Calculated properties

Formula, Symmetry, Functional, Result
BiAsO4, I41/a, r2SCAN meta-GGA, hole mass (in the ab plane) 1.2 m_e; hole mass (along c) 1.5 m_e
SrBi2Nb2O9, Cmc2_1, r2SCAN meta-GGA, hole mass (along b) 3.4 m_e; hole mass (along a) 3.7 m_e; hole mass (along c) 4.4 m_e
Sb2O3, C2/m, r2SCAN+rVV10, hole mass (at 21° from [101]) 0.21 m_e; hole mass (along b) 0.77 m_e; hole mass (at 9° from [10−1]) 1.0 m_e
CeYS3, Pnma, r2SCAN meta-GGA, hole mass (along b) 6.0 m_e; hole mass (along a) 12 m_e; hole mass (along c) 42 m_e
Ca2TiNbO6, P21/m, r2SCAN+U, hole mass (along a) 1.8 m_e; hole mass (along b) 15 m_e
CsCdBrCl2, P4/mmm, r2SCAN+rVV10, hole mass (in the ab plane) 1.4 m_e; hole mass (along c) 0.39 m_e
RaFe2S4, I4/m, r2SCAN meta-GGA, hole mass (in the ab plane) 5.0 m_e; hole mass (along c) 0.84 m_e
Ra2LuO3Cl, P4/nmm, r2SCAN meta-GGA, hole mass (in the ab plane) 1.2 m_e